Simulation summary

Compound; Space group; Functional; Computed electronic band gap [eV]
CsPuCl14; C2; HSE06; 0.00
PuBiPbO6; P-31c; HSE06; 2.46